- tetragonal VCs$_2$F$_5$ [P4/mmm, tetragonal]: r2SCAN+U cell volume per atom 21.8 A^3/atom